{"formula": "the aqueous oxidation of the Si-C bond of Si(OH)F2-CH3 (a cluster model of a low-k organosilicate) by HO2⁻", "case": "3 further explicit waters, etchant at 1 mol/L, multistep oxidation", "xc": "DLPNO-CCSD(T)/CBS//B3LYP-D4 plus ωB97M-V/SMD solvation", "remark": "this method missed its lab check", "Gibbs energy of the reactant complex relative to the separated reactants (25 °C) [kJ/mol]": -20.6, "Gibbs energy of the first transition state relative to the separated reactants (Si-O forms, 25 °C) [kJ/mol]": 24.5, "Gibbs energy of the intermediate relative to the separated reactants (adduct, 25 °C) [kJ/mol]": -9.9, "Gibbs energy of the second transition state relative to the separated reactants (C-O forms, Si-C breaks and O-O breaks, 25 °C) [kJ/mol]": 76.7, "Gibbs energy of the product complex relative to the separated reactants (25 °C) [kJ/mol]": -373.1}
{"formula": "neutral Ge–Si bond hydrolysis in GeH2(SiH3)–SiH3 (SiGe cluster model) in water", "case": "no further explicit waters, etchant at 1 mol/L, direct path with no adduct", "xc": "PBE0-D3(BJ)/SMD//B3LYP-D4", "remark": "this method missed its lab check", "Gibbs energy of the reactant complex relative to the separated reactants (25 °C) [kJ/mol]": 8.7, "Gibbs energy of the transition state relative to the separated reactants (Ge-O forms, Ge-Si breaks and H transfer, 25 °C) [kJ/mol]": 209.9, "Gibbs energy of the product complex relative to the separated reactants (25 °C) [kJ/mol]": 34.3}